Calculated properties

Crystal  Space group  System  Theory  Remark  Result
AuYOS  Cmme  -1% biaxial strain in the (001) plane  DFT (r2SCAN)  doubtful  directional harmonic mean hole mass ⟨1/mh*⟩⁻¹ 0.309 mₑ
C6H16O14  P-1  at 2 GPa  r2SCAN+D3(BJ)  -  theoretical min. direct gap 6.072 eV
ZnNi2AuSc4  R-3m  -  DFT-LDA  doubtful: it includes the strain energy of another functional's geometry  formation energy from the elements -0.5 eV per atom
Co2ReGe  Fm-3m  -  DFT (PBEsol)  -  formation energy from the elements 0.2 eV per atom